r²SCAN run on Si (silicon), pair made of a substitutional Bi dopant and interstitial N (Bi_Si–N_i), total magnetization (μB): 0 for q = +2, 1 for q = +1 (remark: one charge would lose its carrier to a band; such values missed their lab check) finished: reorganization energy in charge state +2, from the optimized geometry of charge state +1 = 0.15 eV, Huang–Rhys factor on the q = +2 potential energy surface, starting from the q = +1 structure = 8.7, accepting-mode phonon energy ħΩ for charge state +2, along the +2/+1 configuration coordinate = 17 meV, reorganization energy in charge state +1, from the optimized geometry of charge state +2 = 0.11 eV, Huang–Rhys factor on the q = +1 potential energy surface, starting from the q = +2 structure = 6.6, accepting-mode phonon energy ħΩ for charge state +1, along the +2/+1 configuration coordinate = 16 meV
r²SCAN run on GaAs (gallium arsenide), pair made of a Si dopant on a Ga site and a Ga-site vacancy (SiGa–VGa), charge 0, Cs symmetry, local vibrational mode: the 3rd highest of 3 (remark: the ground state's spin is unsure) finished: Δω_harm (²⁸Si→³⁰Si at defect Si) = -9.6 cm⁻¹
r²SCAN run on α-aluminum oxide, pair made of a Si dopant on an Al site and a Zn dopant on an Al site (SiAl–ZnAl), charge 0, atom: O with 1 Si at 1.82 Å, 2 Al at 1.84 to 1.88 Å and 1 Zn at 2.25 Å, 1.8 Å from the defect finished: ground-state Bader charge of O = -1.64 e, change in O Bader charge relative to the perfect crystal = 0.04 e
rev-vdW-DF2//r2SCAN+rVV10 run on (0001) surface of AlN, hydrogen-terminated away from the reaction site, reaction Ga(C2H5)3(g) + NH2* → NH(Ga(C2H5)2)* + C2H6(g) (exchange with a surface group; the two bonds swap partners) at a surface Al atom, θ(H) = 3/4, H adsorbed on a neighbouring Al atom, in-plane cell area 1.00 nm² (remark: not checked against measurements; a higher saddle may lie on the way; a lower path may exist; the saddle covers only a later part of the step; the saddle may be that of another motion; the surface rearranged as it relaxed) finished: barrier height with respect to an intermediate = 1.24 eV, relative energy of the transition state (zero = separated reactants) = -0.99 eV, overall barrier height, largest energy difference between any state and a later, higher one, counting desorption = 1.51 eV
r2SCAN ΔSCF on HSE06+D3(BJ) geometries run on HfO2 (amorphous) on WSe2 (monolayer), Hf atom (bonded to 1 H at 1.87 Å and 6 O at 2.03 to 2.51 Å; bonded to the added H; 2.7 Å into the amorphous HfO2 from the interface) at interstitial H (charge -1; 1.2 Å into the amorphous HfO2 from the interface) in a stack (remark: atoms' shifts narrowly missed their lab check; one small model of the interface; the frozen core made Hf's shifts 21% too large in test molecules) finished: EB − ⟨EB⟩ for Hf 4f (average taken inside the amorphous HfO2 without the defect) = -0.88 eV
harmonic transition-state theory on rev-vdW-DF2 run on (CH3)2NNH2* dissociation to CH3N(CH2)NH2* + H* on CH3/Ru(0001) with 5.9 CH3 species/nm², periodic surface cell of 1.02 square nanometres (remark: this method missed its lab check on clean surfaces' barriers; may be too fast, as any rise to the separated fragments isn't counted) finished: 200 °C forward rate constant, log10(k/s⁻¹) = 7.9, 300 °C forward rate constant, log10(k/s⁻¹) = 8.5, 400 °C forward rate constant, log10(k/s⁻¹) = 9.0
rev-vdW-DF2//r2SCAN+rVV10 run on acetic acid adsorbed on GaN(10-10), with one F on each top Ga and one H on each top N, undissociated, 1.01 molecules/nm² (remark: not checked against measurements) finished: adsorption energy E_ads (negative = exothermic) = -0.86 eV
harmonic transition-state theory on r2SCAN+rVV10//rev-vdW-DF2 run on Co(CH2CHCH2)(CO)3(ads) → Co(CO)3(ads) + CH2CHCH2(ads) on the Si-terminated (111) surface of CoSi2 at a N(CH3)2 precoverage of 2.7 nm⁻², periodic surface cell of 1.49 square nanometres (remark: the same calculation in rev-vdW-DF2 missed its lab check on clean surfaces' barriers; the path may rise further; a lower path may have been missed; only an estimate, as no saddle converged; may be too fast, as any rise to the separated fragments isn't counted) finished: 200 °C forward rate constant, log10(k/s⁻¹) = 2.7, 300 °C forward rate constant, log10(k/s⁻¹) = 4.5, 400 °C forward rate constant, log10(k/s⁻¹) = 5.7, common logarithm of the reaction probability per surface collision from the gas phase at 300 °C, layer blocking not included = -6.0
HSE06-D3(BJ)//r2SCAN+rVV10 run on a-SiO2 slab with a trimethylsilyloxy surface density of 2.1/nm² and a surface OH density of 2.1/nm², etch step (*O)3Si(OSi(CH3)3) + HCl(g) → (*O)3SiCl + Si(CH3)3(OH)(g) (HCl replacing OSi(CH3)3), Si site with initial Si-O bond lengths of 1.59, 1.61, 1.65 and 1.65 Å, cleavage of the 1.59 Å bond, 1.45 nm² surface cell (remark: not checked against measurements; one patch of a glass that a learned potential made; one site of one small amorphous model) finished: energy of adsorption before reaction (negative = favourable) = -0.41 eV, ΔE (separated reactants → separated products) = 0.65 eV, reaction energy from separated reactants to adsorbed products = 0.15 eV, desorption energy E_des of the volatile product = 0.50 eV
binary-encounter-Bethe (BEB) theory on G0W0 levels//ωB97X-D3(BJ) run on gaseous CF3NO, name: trifluoronitrosomethane (remark: not checked against measurements) finished: kiz (Maxwellian, Te = 2 eV) = 4.1e-17 m³/s, kiz (Maxwellian, Te = 3 eV) = 4.5e-16 m³/s, kiz (Maxwellian, Te = 5 eV) = 4.1e-15 m³/s, kiz (Maxwellian, Te = 10 eV) = 3.1e-14 m³/s
rev-vdW-DF2 run on reaction Br2* → 2 Br* on Mo/Si-terminated tetragonal MoSi2(110) (remark: this method missed its lab check; no saddle, as the path falls straight to the products; a reactant or product has no intact minimum) finished: highest energy on the proposed pathway, relative to the vapor-phase reactant = -1.60 eV
all-electron r2SCAN ΔSCF on r2SCAN+rVV10 geometries run on gaseous digermane (Ge2H6), Ge atom (bonded to 3 H and Ge; one of 2 alike), single molecule in vacuum finished: ΔEB(Ge 3d5/2) relative to Ge bound to 4 H in GeH4(g) = -0.48 eV
r²SCAN run on HfO2 (hafnia) [#29], pair made of a N dopant on an O site and a Si dopant on a Hf site (NO–SiHf), charge +1, at a 3-fold site of O, C1 symmetry, local vibrational mode: the 2nd highest of 3, mainly a stretch of O-Si finished: normalized kinetic energy distribution (KED) weight in the mode for a neighboring O atom 1.66 Å away from the defect's Si = 0.56, mode kinetic energy fraction on the defect Si = 0.23, normalized kinetic energy distribution (KED) weight in the mode for a neighboring O atom 1.71 Å away from the defect's Si = 0.08, normalized kinetic energy distribution (KED) weight in the mode for a neighboring O atom 1.67 Å away from the defect's Si = 0.04
r2SCAN+rVV10 run on MFM capacitor at V = 0 (film: Pca21 ZrO2 (111), both electrodes: Ru (0001)), 6 cation planes thick, hcp Ru strained to fit the film, abrupt single-domain model, polarization counted from cubic fluorite, with 1/2 O removed and 1/2 N added for each outermost cation at its top interface, polarized toward the top interface (remark: not checked against measurements; includes any change in the interface's reconstruction) finished: energy change from the stoichiometric interface (relative to O2 and N2 at 0 K, uncorrected) = 2.00 eV per O replaced
RPBE//rev-vdW-DF2 run on dissociation CH3* → CH2* + H* on the mixed Co/Si-terminated CoSi(100) surface precovered with 6.8 CH3 per nm², periodic surface cell of 1.17 square nanometres (remark: not checked against measurements; the layer rearranges into a higher form than its reference, and a lower one may exist) finished: ΔrE for separately adsorbed species = 0.40 eV
DD-PBE0 run on interstitial O in amorphous In-Ga oxide (In:Ga = 1:2), at a site where it rests at charge 0 as a peroxide ion, with O bonded to Ga at 1.91 Å, Ga at 1.94 Å, and O bonded to Ga at 1.99 Å, Ga at 2.03 Å, Fermi level at the conduction band minimum, against ½O2 (remark: a learned potential made the glass; not checked against measurements, and a related check on crystals missed; a single hole may be bound too weakly; one site in one model; includes a lasting rearrangement of the glass) finished: E^f (q = -1) = -0.06 eV
r2SCAN+rVV10 run on clean Si(001)-(2×1) surface, εxx = εyy = +3.0%, neutral Bi atom on Si's site, 2.51 nm² simulation cell (remark: a bare dimer is flat rather than buckled in some state; a structure isn't fully relaxed; includes a rearrangement of the surface; on this stretched face a flat dimer may be lower; the reference has a trapped carrier, so it depends on that one's depth) finished: mean Bi–host bond length in the third atomic layer (under a dimer row) = 2.86 Å
ωB97M-V/SMD//B3LYP-D4 run on OH⁻ attack on the Si-O bond of Si(OH)3-OH in water, 1 M etchant, no further explicit water, associative path (remark: this method missed its lab check; the change with temperature is unreliable; with so few waters the barrier may be far off) finished: maximum Gibbs energy rise from the reactants or any minimum to a later transition state at 80 °C = 56.2 kJ mol⁻¹, lg(k/s⁻¹) per bond from Eyring theory at 80 °C and c(etchant) = 1 mol/L = 4.6
LAK on r2SCAN geometries run on amorphous In-Ga-Zn oxide (In:Ga:Zn = 1:2:1), O atom (bonded to 1 In, 1 Ga and 1 Zn; 2.95 Å from the defect) at interstitial H (charge +1; as a hydroxyl; nearest metals Ga at 2.4 Å, Ga at 2.5 Å, Zn at 2.9 Å, In at 3.1 Å and Ga at 3.2 Å) (remark: such values missed their lab check; a learned potential made the glass; the sign means little, as η is near 1) finished: ¹⁷O quadrupole coupling constant (C_Q) = 4.69 MHz
RPBE run on Fe_6 cluster adsorbed on Ta(110), adsorbed without reacting with the surface (remark: the same calculation in r2SCAN+rVV10 missed its lab check) finished: flat-lying to heaped or upright conversion energy = 0.79 eV
r2SCAN+rVV10 on r2SCAN geometries run on bare C54-TiSi2(001), recoil ejection of Si from the surface, kick 25° from the outward normal at a random open azimuth to the Si atom, which has 4 Si-Ti and 3 Si-Si bonds to the surface and is outermost, 1.57 nm² cell at 0 K (remark: not checked against measurements) finished: vertical dissociation energy for removing a neutral silicon atom at fixed geometry = 5.64 eV
rev-vdW-DF2 run on Ni(dmap)2 adsorbed on Al/Ni-terminated NiAl(110) precovered with 4.9 Al(CH3) per nm², 1.64 nm² cell, dmap: 1-dimethylamino-2-propoxide (remark: the layer rearranges into a higher form than its reference, and a lower one may exist; an adsorbed state may be short-lived) finished: shortest interfacial O–Al bond, adsorbate O to surface Al = 1.91 Å, internal C-C bond length of the adsorbate = 1.52 Å, d_max(Ni-O) within the adsorbate = 1.96 Å, d_max(C-O) within the adsorbate = 1.45 Å, d_max(Ni-N) within the adsorbate = 1.95 Å, d_max(C-N) within the adsorbate = 1.50 Å
r2SCAN ΔSCF run on 4H-silicon carbide [#186], pair made of a Mg dopant on a Si site and a Ti dopant on a Si site (MgSi–TiSi), 4H polytype, charge -2, on the Si site with 4 C at 1.88 to 1.89 Å, atom: Mg with 4 C at 2.08 to 2.09 Å, part of the defect (remark: such values missed their lab check, which had only other elements; the frozen core may make Mg's shifts 10 to 20% too large) finished: Mg 2p core-level binding energy shift relative to substitutional Mg on the Si site in charge state -2 = 0.14 eV, initial-state term of ΔEB(Mg 2p) (reference: Mg on the Si site, defect charge -2) = 0.17 eV, final-state screening term in ΔEB(Mg 2p) relative to Mg_Si(q = -2) = -0.03 eV
harmonic transition-state theory on RPBE//rev-vdW-DF2 run on (CH3)2NNH2* dissociation to CH3N(CH2)NH2* + H* on (CH3)3CN/Mo(110) with 2.9 (CH3)3CN species/nm², periodic surface cell of 1.75 square nanometres (remark: may be too fast, as any rise to the separated fragments isn't counted; the reactant is unbound in this method, so this means little) finished: 200 °C forward rate constant, log10(k/s⁻¹) = 2.7, 300 °C forward rate constant, log10(k/s⁻¹) = 4.2, 400 °C forward rate constant, log10(k/s⁻¹) = 5.4
r2SCAN+rVV10 run on short-circuited metal-insulator-metal stack (metal: Mo(110), insulator: wurtzite Al0.67Sc0.33N(0001)), 8 cation planes thick, ordered alloy with zigzag chains of the rarer cation, bcc Mo strained to fit the film, single domain, with In in place of all the outermost cations at its top interface, polarized away from the top interface, at the interface that the polarization points toward (remark: not checked against measurements; an interface reacted) finished: interlayer spacing between the last cation layer of the film and the first electrode layer = 2.58 Å, first-layer buckling of the electrode = 0.52 Å, QTAIM charge per unit area on the closer half of the electrode = -3.13 e/nm², average Bader charge per N atom in the film's outermost N layer = -2.21 e, maximum height of the film's N atoms above its outermost cation plane = -0.30 Å
r2SCAN ΔSCF on HSE06 geometries run on a-Al2O3-coated a-InGa3Zn2O8, O atom (bonded to 2 Al at 1.76 to 1.86 Å and 1 Ga at 1.83 Å; 3.3 Å from the defect's centre; 0.1 Å into the amorphous Al2O3 from the interface) at an O vacancy with added NH (charge 0; 0.6 Å into the amorphous Al2O3 from the interface) in a stack (remark: atoms' shifts narrowly missed their lab check; one small model of the interface; includes a wider rearrangement of the stack) finished: O 1s BE shift vs. the same atom without the defect = 0.47 eV
r2SCAN+rVV10 run on polar Pca2₁ phase of Hf0.75Zr0.25O2 with 12.5 cat.% Sc and compensating vacancies on 3.12% of O sites, 0 GPa, Hf21Zr7Sc4O62 quasirandom supercell, single configuration, single domain, 1-axis on the long axis, 3-axis on the polarization vector as defined from cubic fluorite (remark: not checked against measurements; functionals disagree widely) finished: d33 = -0.7 pm/V, effective piezoelectric coefficient d33,f of a clamped film along c = -1.25 pm/V
r²SCAN run on non-crystalline In-Ga oxide of metal composition In:Ga = 2:1, O atom (bonded to 3 In and 1 Ga; 3.25 Å from the defect) at interstitial H (charge -1; as a hydroxyl; nearest metals In at 2.6 Å, In at 2.8 Å, In at 2.8 Å, In at 2.8 Å and Ga at 2.8 Å) (remark: such values missed their lab check; a learned potential made the glass; metals trap two of the electrons, and in HSE06 such forms are almost never as stable as charge +1; includes a lasting rearrangement of the glass) finished: ¹⁷O quadrupole coupling constant (C_Q) = -1.99 MHz, EFG asymmetry parameter η = 0.36
PBE0-D3(BJ) on r2SCAN+rVV10 geometries run on GeSe2 with an amorphous structure, reaction Se-Se + HCl → Se-Cl + H-Se of one molecule with one Se-Se bond, mean value for 3 representative bonds (remark: the same calculation in r2SCAN+rVV10 missed its lab check on reaction energies; a learned potential made the glass; many such bonds gave no path; at some sites the attacked bond doesn't fully break) finished: overall reaction energy from the free gas molecule and guest-free glass to the product (negative if downhill) = 0.52 eV
optB88-vdW//rev-vdW-DF2 run on SiH3CH3* dissociation to SiH2CH3* and H* on the Ni/Si-terminated NiSi(111) surface at a preadsorbed CH2CHCH2 coverage of 1.7 nm⁻², periodic surface cell of 1.16 square nanometres (remark: not checked against measurements) finished: ΔrE for separately adsorbed species = -1.18 eV
r²SCAN run on polar o-ZrO2 co-doped on the cation sublattice with Ba (3.12%) and W (3.12%), 0 GPa, Zr30BaWO64 quasirandom supercell, single configuration, single domain, 1-axis on the long axis, 3-axis on the polarization vector as defined from cubic fluorite (remark: not checked against measurements) finished: elastic tensor component C11 = 238 GPa, elastic tensor component C22 = 346 GPa, elastic tensor component C33 = 334 GPa, elastic tensor component C23 = 115 GPa, elastic tensor component C13 = 59 GPa, elastic tensor component C12 = 92 GPa
HSE06 on r2SCAN geometries run on amorphous indium gallium zinc oxide with an atomic ratio of In:Ga:Zn = 2:3:1, Ga atom (bonded to 4 O; 3.54 Å from the defect) at an O vacancy with one H 3.0 Å away (charge -1; as H on metal; the missing O was bonded to 2 Ga and 1 Zn; the metals nearest to the vacant site are Zn at 1.8 Å, In at 2.0 Å, In at 2.5 Å, Ga at 3.3 Å and Ga at 3.5 Å) (remark: such values missed their lab check; a learned potential made the glass; metals trap two of the electrons, and in HSE06 such forms are almost never as stable as charge +1; includes a lasting rearrangement of the glass) finished: C_Q(⁷¹Ga) = 12.5 MHz